Simulation summary

When K2S2O5 in P21/m is calculated with hybrid DFT (HSE06) (remark: without LO-TO splitting), the highest phonon wavenumber at q = 0 (without LO–TO splitting) is 1216 cm-1.